Calculated properties

r2SCAN predicts that SnHfO₄ (space group I4₁/a, no. 88) (at 8 GPa) has an electron effective mass m* of 0.42 m₀.
As measured, Si3N4 (amorphous) has an electron mass of 0.5 m_e (film, approximate value). GLLB-SC gives beta-Si₃N₄ (+1.5% shear strain between [11-20] and [1-100]) an electron effective mass m* of 0.42 m₀.
PBEsol gives MgGeN2 (space group R-3m) an electron effective mass m* of 0.40 m₀.
WC predicts that a freestanding sheet of BiSbTe₃ (+3% biaxial strain in its plane) has an electron effective mass m* of 0.09 m₀.
PBEsol predicts that ZrAl₂MgO₆ (space group P4/mmm, no. 123) (remark: doubtful) has an electron effective mass m* of 0.66 m₀.
PBEsol gives BaAlGaO3Br2 (space group P-62c) an electron effective mass m* of 0.33 m₀.
PBEsol predicts that MgCsCl₃ (space group R3̄m, no. 166) has an electron effective mass m* of 0.40 m₀.
PBE gives PbHfCs₄Cl₁₂ (space group R3̄m, no. 166) an electron effective mass m* of 1.08 m₀.
LDA gives InCuGeS₄ (space group I4̄, no. 82) (-2.4% biaxial strain in the (001) plane) an electron effective mass m* of 0.19 m₀.
PBE+U gives rutile-type VF₂ (+1% biaxial strain in the (001) plane) an electron effective mass m* of 0.54 m₀.
PBEsol gives a freestanding sheet of Sb₂Te₃ (+1.5% biaxial strain in its plane) an electron effective mass m* of 0.09 m₀.
r2SCAN gives ordered AlAs₀.₅Sb₀.₅ (space group R3m, no. 160) (-0.8% biaxial strain in the (0001) plane) an electron effective mass m* of 0.12 m₀.
r²SCAN+rVV10 predicts that ordered Rb₀.₅K₀.₅AlCl₄ (space group Cmmm, no. 65) has an electron effective mass m* of 0.53 m₀.
GLLB-SC gives ordered Cd₀.₂₅Mg₀.₇₅S₀.₂₅Se₀.₇₅ (space group R3m, no. 160) an electron effective mass m* of 0.23 m₀.
r2SCAN predicts that PtP₂ (space group C2/c, no. 15) (remark: doubtful: the gap is so narrow that the bands may be inverted) has an electron effective mass m* of 0.10 m₀.
PW91 gives a freestanding sheet of ordered Sn₀.₅Ge₀.₅S₀.₅Se₀.₅ (+2% uniaxial strain along a shortest lattice vector) an electron effective mass m* of 0.16 m₀.
LDA predicts that Si5GeN8 (space group Cc) (+2% biaxial strain in the (001) plane) has an electron effective mass m* of 0.55 m₀.
LDA gives ordered GeS₀.₅Se₀.₂₅Te₀.₂₅ (space group Pm, no. 6) (+2% biaxial strain in the (001) plane) an electron effective mass m* of 0.18 m₀.
r2SCAN predicts that ordered Ba₀.₅Ca₀.₅SnO₃ (space group Amm2, no. 38) (on the lattice of BaCaTi2O6) has an electron effective mass m* of 0.27 m₀.
mBJ predicts that ScBiO3 (space group R3c) has an electron effective mass m* of 0.70 m₀.
LDA gives ordered Cd₀.₈₇₅Mg₀.₁₂₅Se (space group P3m1, no. 156) an electron effective mass m* of 0.06 m₀.
PBEsol+D3(BJ) gives HgCdMgSe₃ (space group P3m1, no. 156) an electron effective mass m* of 0.05 m₀.
PBE gives ZrMg₂GeO₆ (space group R3, no. 146) an electron effective mass m* of 0.50 m₀.
PBE predicts that ordered In₀.₅Ga₀.₅N (space group Cm, no. 8) (+0.5% uniaxial strain along [010]) has an electron effective mass m* of 0.05 m₀.